{"compound": "gas-phase reaction Si(OEt)4 + H2O → Si(OH)(OEt)3 + EtOH", "method": "PBE0-D3(BJ)", "remark": "not checked against measurements; the barrier from the reactants' complex may be much higher", "activation enthalpy at 298 K (one step, from separated reactants) [kJ/mol]": 80.7, "activation entropy at 298 K and 1 bar (one step, from separated reactants) [J/(mol K)]": -168}
{"compound": "gas-phase conversion of Rh(acac) into RhH(acac)(NH2) by oxidative addition of NH3", "system": "acac: acetylacetonate", "method": "r²SCAN-D4//ωB97X-D3(BJ)", "remark": "the same calculation in ωB97M-V missed its lab check on activation energies; a ground state's spin is unsure", "activation enthalpy at 298 K (from separated reactants, singlet path) [kJ/mol]": -53.7}
{"compound": "gas-phase reaction MoOCl4 + Si(NH2)(OSiH3)3 → Mo(NHSi(OSiH3)3)(OH)Cl4", "system": "second reactant: a molecular model of an amino group on oxide; surface modeled: silicon oxynitride", "method": "PBE0-D3(BJ)//ωB97X-D3(BJ) (ωB97X-V for some structures)", "remark": "not checked against measurements", "activation enthalpy at 298 K (from separated reactants, singlet path) [kJ/mol]": 121.1}
{"compound": "the gas-phase protolysis WCl5 + CH3OH → W(CH3O)Cl4 + HCl", "method": "PW6B95-D3(BJ)//ωB97X-D3(BJ)", "remark": "the same calculation in ωB97M-V missed its lab check on activation energies; strong spin-orbit coupling is left out", "activation enthalpy at 298 K (from separated reactants, doublet path) [kJ/mol]": -7.9}